DFT results

- In7AlN8 in Cm, neutral In interstitial, 32-atom cell: DFT (PBEsol) computed E_gap (HOMO-LUMO) 0.000 eV